Computed values

Q: What does r2SCAN+rVV10 give for monoclinic TaTe$_{2}$(20$\bar{1}$) on cubic PbSe(110)?
A: The shortest distance across is 3.42 Å and the interface dipole is 0.30 eV.

Task: estimate the r2SCAN+rVV10 result for cubic C(111) on α-BiNbO$_{4}$(110).
Answer: shortest distance across 1.39 Å

Task: estimate the r2SCAN+rVV10 result for hexagonal BeO(0001)A on hexagonal MoS$_{2}$(0001).
Answer: shortest distance across 2.97 Å and interface dipole 0.07 eV

Task: estimate the r2SCAN+rVV10 result for cubic TaN(100) on tetragonal Ga$_{2}$AsP(100) [zincblende (110)].
Answer: shortest distance across 2.50 Å and interface dipole -1.92 eV

Task: estimate the r2SCAN+rVV10 result for cubic TiN(100) on chalcopyrite MgGeAs$_{2}$(001).
Answer: shortest distance across 2.29 Å and interface dipole -2.49 eV

Q: What does r2SCAN+rVV10 give for cubic Ni$_{3}$Ge(111) on cubic PbSe(111)?
A: The shortest distance across is 2.62 Å and the interface dipole is 1.15 eV.

Task: estimate the r2SCAN+rVV10 result for P63/mmc Ti(10-11) on C2/c BeP2(110).
Answer: shortest distance across 2.32 Å and interface dipole -0.98 eV

Q: What does r2SCAN+rVV10 give for WC-type MoP(10$\bar{1}$0) on tetragonal AgGaSe$_{2}$(110)?
A: The shortest distance across is 2.30 Å and the interface dipole is 0.57 eV.

Q: What does r2SCAN+rVV10 give for hexagonal TaS$_{2}$(0001) on tetragonal Sr$_{3}$SiO$_{5}$(101)?
A: The shortest distance across is 1.57 Å and the interface dipole is 1.97 eV.

Task: estimate the r2SCAN+rVV10 result for tetragonal TaAs(001) on SiO$_{2}$(001) [P4$_{1}$2$_{1}$2].
Answer: shortest distance across 2.14 Å and interface dipole -1.79 eV

Task: estimate the r2SCAN+rVV10 result for delafossite PtCoO$_{2}$(0001) on rock-salt NaI(100).
Answer: shortest distance across 2.62 Å and interface dipole 2.70 eV

Q: What does r2SCAN+rVV10 give for Fm-3m NbN(100) on Pnma Sb2S3(100)?
A: The shortest distance across is 2.50 Å and the interface dipole is -1.17 eV.

Q: What does r2SCAN+rVV10 give for cubic ZrRu(110) on cubic LaAlO$_{3}$(110)?
A: The shortest distance across is 2.03 Å and the interface dipole is 0.98 eV.

Q: What does r2SCAN+rVV10 give for hexagonal La(0001) on tetragonal MgSiAs$_{2}$(110)?
A: The shortest distance across is 2.88 Å and the interface dipole is -0.96 eV.

Task: estimate the r2SCAN+rVV10 result for hexagonal InGaO$_{3}$(0001) on orthorhombic Sr$_{3}$P$_{4}$(100).
Answer: shortest distance across 2.26 Å

Task: estimate the r2SCAN+rVV10 result for δ-NbN(100) on orthorhombic SrSi$_{6}$N$_{8}$(100).
Answer: shortest distance across 1.79 Å and interface dipole -2.25 eV